When tetragonal FeMnGe2 (space group P4/mmm) ((100) biaxial strain, ε = -0.75%) is calculated with N12, the mean density of states in a window of roughly ±0.2 eV centred on EF is 0.753 states/eV per atom, the mean magnitude of the group velocity on the Fermi surface is 2.988 10⁵ m/s, the spin polarization around the Fermi energy is -36.95 %, the maximum atom-resolved spin moment is 0.617 μB, the strain-induced change in total energy is 1.735 meV per atom and the average in-plane stress (tensile positive) is -2.860 GPa. We ran r²SCAN on tetragonal SnNi6Cr (space group P4/mmm) ([001] axis strained by +2%, remaining dimensions unchanged) and found that its mean density of states in a window of roughly ±0.2 eV centred on EF is 1.014 states/eV per atom, its spin polarization around the Fermi energy is 52.54 %, its maximum atom-resolved spin moment is 2.689 μB, its strain-induced change in total energy is 3.237 meV per atom and its uniaxial stress σ (positive in tension) is 5.527 GPa. We ran GFN1-xTB (tight binding) on trigonal GaIn3N3Sb (space group P3m1) (+1.5% axial strain in the [0001] direction) (remark: doubtful: this method may have relaxed the cell to another structure than the given one) and found that its volume per atom is 17.3 Å^3/atom. When trigonal Al4Ga3InSe8 (space group P3m1) is calculated with HSE06+D3, the volume per atom is 25.8 Å^3/atom. When tetragonal SnAg4La5 (space group P4/mmm) ([110]–[001] shear strain: +1.12%) is calculated with r²SCAN+SOC, the mean density of states in a window of roughly ±0.2 eV centred on EF is 0.895 states/eV per atom. We ran GGA-PBEsol on tetragonal Zn2GaFe5 (space group P4/mmm) and found that its mean density of states in a window of roughly ±0.4 eV centred on EF is 0.642 states/eV per atom, its spin polarization around the Fermi energy is -41.49 % and its maximum atom-resolved spin moment is 2.259 μB. When tetragonal Mg4CdO5 (space group I4/mmm) is calculated with HSE, the theoretical Eg is 2.96 eV. When SiGe (space group P-6m2) (-0.75% biaxial strain in the (10-10) plane) is calculated with PET-MAD-S 1.6 (machine-learned potential), the volume per atom is 21.2 Å^3/atom. We ran GGA-PBEsol on monoclinic Zn6PdTi (space group C2/m) and found that its ΔHf is -0.19 eV/atom. We ran HSE on monoclinic Cr5CsTe8 (space group C2/m) (under an applied pressure of 0.5 GPa) and found that its maximum atom-resolved spin moment is 3.415 μB. When Sc4CdCu2Zn (space group R-3m) (-0.75% biaxial strain in the (0001) plane) is calculated with PET-OMat-S (machine-learned potential), the strain-induced change in total energy is 1.028 meV per atom and the average in-plane stress (tensile positive) is -1.171 GPa. When Ni2VPO7 (space group Cm) (spins up-up-down) is calculated with ωB97X, the total magnetic moment per atom is 0.12 μB/atom. We ran r²SCAN on tetragonal MnCu2GeS4 (space group I-42m) and found that its volume per atom is 19.0 Å^3/atom. We ran GGA-PBEsol on orthorhombic MnCdOS (space group Pmmn) (parallel magnetic moments) and found that its total magnetic moment per atom is 1.07 μB/atom. When CO2 (space group C2221) is calculated with DD-RSH-CAM, the theoretical Eg^dir is 12.01 eV. We ran TPSS on TiCo3 (space group Fm-3m) and found that its mean density of states in a window of roughly ±0.2 eV centred on EF is 1.469 states/eV per atom, its mean magnitude of the group velocity on the Fermi surface is 1.980 10⁵ m/s, its spin polarization around the Fermi energy is -52.15 % and its maximum atom-resolved spin moment is 1.824 μB.